{"formula": "Zn3CdSe2Te2", "sg": "Cm, no. 8", "case": "+1.2% biaxial strain in the (001) plane", "xc": "r²SCAN", "strain energy per atom [meV per atom]": 1.875, "average in-plane stress (tensile positive) [GPa]": 0.910}
{"formula": "ZnSrC2O6", "sg": "R-3, no. 148", "case": "+1.5% biaxial strain in the (10-10) plane, other dimensions held", "xc": "BEEF-vdW", "strain energy per atom [meV per atom]": 2.277, "average in-plane stress (tensile positive) [GPa]": 2.348}
{"formula": "ordered Mg0.5Cd0.5S", "sg": "P-4m2, no. 115", "case": "-2.4% biaxial strain in the (001) plane", "xc": "mBEEF", "strain energy per atom [meV per atom]": 5.756, "average in-plane stress (tensile positive) [GPa]": -1.392}
{"formula": "BeHgS2", "sg": "P-4m2", "case": "-0.75% uniaxial strain along [001]", "xc": "LDA", "strain energy per atom [meV per atom]": 0.233, "σ (uniaxial, tension positive) [GPa]": -0.500}
{"formula": "Al2In2Sc3N7", "sg": "R-3m, no. 166", "case": "-1% biaxial strain in the (0001) plane", "xc": "r²SCAN", "strain energy per atom [meV per atom]": 3.562, "average in-plane stress (tensile positive) [GPa]": -5.364}
{"formula": "ordered Ge0.125Si0.875", "sg": "P3m1, no. 156", "case": "-1.5% biaxial strain in the (10-10) plane, other dimensions held", "xc": "GGA-PBEsol", "strain energy per atom [meV per atom]": 6.784, "average in-plane stress (tensile positive) [GPa]": -3.650}
{"formula": "PdTa", "sg": "P4/nmm, no. 129", "case": "+1.6% uniaxial strain along [100]", "xc": "SevenNet-0 (machine-learned potential)", "strain energy per atom [meV per atom]": -0.134, "σ (uniaxial, tension positive) [GPa]": -0.159}
{"formula": "CaSbO2Cl", "sg": "P21/m, no. 11", "case": "+2% biaxial strain in the (001) plane", "xc": "GGA-PBEsol", "strain energy per atom [meV per atom]": 4.037, "average in-plane stress (tensile positive) [GPa]": 1.698}
{"formula": "ordered Ga0.5Al0.5P", "sg": "P3m1, no. 156", "case": "+1% uniaxial strain along [11-20]", "xc": "GFN1-xTB (tight binding)", "strain energy per atom [meV per atom]": 0.666, "σ (uniaxial, tension positive) [GPa]": 0.991}
{"formula": "AgK2SbO4", "sg": "I-4, no. 82", "case": "-1% biaxial strain in the (001) plane", "xc": "GGA-PBEsol", "strain energy per atom [meV per atom]": 0.678, "average in-plane stress (tensile positive) [GPa]": -0.563}
{"formula": "Mg2Be2Se3Te", "sg": "R3m, no. 160", "case": "+2% uniaxial strain along [1-100]", "xc": "r²SCAN", "strain energy per atom [meV per atom]": 1.808, "σ (uniaxial, tension positive) [GPa]": 1.227}
{"formula": "Zn3Hg2S2Te3", "sg": "R3m, no. 160", "case": "+0.5% biaxial strain in the (10-10) plane", "xc": "GGA-PBEsol", "strain energy per atom [meV per atom]": 0.296, "average in-plane stress (tensile positive) [GPa]": 0.379}
{"formula": "AlBNP", "sg": "Pmc21", "case": "+1% biaxial strain in the (001) plane", "xc": "r²SCAN", "strain energy per atom [meV per atom]": 2.414, "average in-plane stress (tensile positive) [GPa]": 3.415}
{"formula": "PbB2SnO6", "sg": "R-3", "case": "+2% uniaxial strain along [0001]", "xc": "GGA-PBEsol", "strain energy per atom [meV per atom]": 1.100, "σ (uniaxial, tension positive) [GPa]": 1.471}
{"formula": "CaS3", "sg": "Aea2", "case": "-1.5% biaxial strain in the (001) plane", "xc": "LDA", "strain energy per atom [meV per atom]": 2.756, "average in-plane stress (tensile positive) [GPa]": -1.343}
{"formula": "Pt3Ir6ZrHf2", "sg": "C2/m, no. 12", "case": "+1.5% biaxial strain in the (001) plane", "xc": "PET-OMat-S (machine-learned potential)", "strain energy per atom [meV per atom]": 11.75, "average in-plane stress (tensile positive) [GPa]": 7.692}
{"formula": "zinc-blende AlP", "sg": "F-43m", "case": "-1.5% biaxial strain in the (111) plane", "xc": "optPBE-vdW", "strain energy per atom [meV per atom]": 5.717, "average in-plane stress (tensile positive) [GPa]": -2.919}
{"formula": "ScLaNa2SeS3", "sg": "Pm, no. 6", "case": "+2% biaxial strain in the (010) plane, other dimensions held", "xc": "WC", "strain energy per atom [meV per atom]": 5.936, "average in-plane stress (tensile positive) [GPa]": 1.937}
{"formula": "Al2TeSe4", "sg": "I4/m, no. 87", "case": "-3% uniaxial strain along [110], other dimensions held", "xc": "LDA", "strain energy per atom [meV per atom]": 3.626, "σ (uniaxial, tension positive) [GPa]": -1.682}
{"formula": "InAl4SbAs4", "sg": "Imm2", "case": "+1.5% biaxial strain in the (001) plane, other dimensions held", "xc": "r²SCAN", "strain energy per atom [meV per atom]": 5.219, "average in-plane stress (tensile positive) [GPa]": 2.144}
{"formula": "Zn2Ba2AsSbF2", "sg": "P4mm, no. 99", "case": "-0.5% uniaxial strain along [100]", "xc": "GGA-PBEsol", "strain energy per atom [meV per atom]": 0.030, "σ (uniaxial, tension positive) [GPa]": -0.230}
{"formula": "TaP", "sg": "I41md", "case": "-3.6% uniaxial strain along [001], other dimensions held", "xc": "PET-MAD-S 1.6 (machine-learned potential)", "strain energy per atom [meV per atom]": 16.61, "σ (uniaxial, tension positive) [GPa]": -10.10}
{"formula": "BiLiS2", "sg": "R-3m, no. 166", "case": "-0.75% biaxial strain in the (0001) plane", "xc": "r²SCAN", "strain energy per atom [meV per atom]": 0.936, "average in-plane stress (tensile positive) [GPa]": -0.883}
{"formula": "ordered AlP0.5Sb0.5", "sg": "P-4m2, no. 115", "case": "-2% biaxial strain in the (110) plane", "xc": "optPBE-vdW", "strain energy per atom [meV per atom]": 6.587, "average in-plane stress (tensile positive) [GPa]": -2.101}